DFT results

MnCo4Ni3 in P-4m2, Cu substituting for Ni (next to 8 Co, 2 Mn and 2 Ni), 16.7% Cu; PBE; density of states N(E) averaged over approximately E_F ± 0.4 eV: 1.183 states/eV per atom; spin polarization around the Fermi energy: -43.02 %; M_tot per cell: 21.95 Bohr magnetons; maximum spin magnetic moment on a single atom: 3.043 Bohr magnetons
WMoS₃Te in P3m1, no. 156, neutral S monovacancy (site 1 of 3), cell size N_atoms = 24; PBE+D3(BJ); mean radial shift ⟨Δr⟩ of the defect's first neighbours (negative if inward): -0.010 Å; largest displacement of a host atom: 0.042 Å
lithium hydrogen sulfide in Pmc2₁, no. 26, substitutional Sb impurity at the S site (site 1 of 2), sublattice concentration 1/8; PBEsol; M_tot per cell: 1 Bohr magnetons; maximum spin magnetic moment on a single atom: 0.286 Bohr magnetons
TiTaWN₃ in P3m1, no. 156, neutral N monovacancy (next to 3 Ta and 3 W), relative to the pure elements, supercell of 24 atoms; PET-OMat-S (machine-learned potential); defect formation energy: 2.4 eV
InGaSeTe in Cm, no. 8; LDA; atomic volume: 25 Å^3/atom
Th₃B₂C₃ in P2/m, no. 10, (110) face, d_slab = 7.8 Å; PBEsol; mean NN distance: 2.022 Å; slab thickness d between the centres of the outermost atoms: 5.923 Å; minimum interatomic distance: 1.465 Å
IrO2 in P42/mnm, (001) surface, 8.0 Å film; SevenNet-0 (machine-learned potential); surface energy per unit area: 1.7 J/m^2
fcc titanium; LDA; density of states N(E) averaged over approximately E_F ± 0.4 eV: 1.725 states/eV per atom
HfSi, (100) film, about 10 Å thick, with Pt for the outermost Hf; PBEsol; work function Φ: 4.9 eV
Pt₃TeSSe₄ in Cm, no. 8; PBE+D3(BJ); density ρ: 9.699 g cm⁻³; mean NN distance: 2.502 Å; lattice parameter along the a axis: 6.565 Å; lattice parameter b: 11.37 Å; length of lattice vector c: 4.865 Å; lattice parameter β (conventional cell): 90.69 °
Mg₂Y Laves phase, (101̄0) face, d_slab = 5.2 Å; PET-OMat-S (machine-learned potential); surface energy per unit area: 0.8 J/m^2
germanium monoarsenide, isolated sheet; WC; valence band maximum below the vacuum level: 5.2 eV
sodium metaantimonite in C2/c, no. 15, (001) face, d_slab = 10.9 Å; r²SCAN; CBM depth below vacuum: 2.9 eV
MgCd2Zn3O6 in C2, neutral Cd interstitial, 36-atom cell, from the pure elements; PBE+D3(BJ) (remark: doubtful: it includes the strain energy of another functional's geometry); defect formation energy: 2.3 eV
CoFe in R-3m, neutral Co vacancy, 32-atom cell, Fe-rich; PBE; defect formation energy: 1.9 eV
HfZrMoW3 in R3m; PBE; density of states N(E) averaged over approximately E_F ± 0.4 eV: 0.504 states/eV per atom; formation energy referenced to the F4̄3m phases of HfZrW₄ and HfZrMo₄: 2.239 meV atom⁻¹
ilmenite-type LN, (0001) face, d_slab = 14.2 Å; optB88-vdW; valence band maximum below the vacuum level: 6.9 eV
In₄Al₂As₅Sb in Cm, no. 8, neutral In on the Al site (next to 4 As), cell size N_atoms = 36; HSE06; calculated width of the largest electronic gap close to E_F: 0.997 eV; calculated E_gap (HOMO-LUMO): 0.997 eV
yttrium monoaluminate in R3̄c, no. 167, substitutional Cd impurity at the Al site, 25% Cd-doped; PBE; M_tot per cell: 1 Bohr magnetons; maximum spin magnetic moment on a single atom: 0.140 Bohr magnetons
Al3As2Sb in Imm2, (100) surface, 6.2 Å film; PBEsol; valence band maximum below the vacuum level: 5.2 eV
CuSnAs₂ in I4̄2d, no. 122, (110) face, d_slab = 6.2 Å; RPBE; work function Φ: 4.6 eV
SnGe₃ in P3m1, no. 156, (112̄0) face, film thickness: 8.3 Å, termination: H; PBE; CBM depth below vacuum: 3.5 eV
Al2Cu in P2/m, Zn substituting for Al (next to 8 Al and 4 Cu), 1 in 24; PBEsol; lattice parameter along the a axis: 4.688 Å; lattice parameter b: 2.755 Å; length of lattice vector c: 6.575 Å; mean dopant-site bond length (CN = 12): 2.701 Å; relative change in volume per atom: -0.402 %
Pt₃TeSe₅ in P3m1, no. 156, substitutional Sb impurity at the Se site (site 3 of 5), sublattice concentration 1/20; PBE+D3(BJ); substitution energy E_sub: 0.1 eV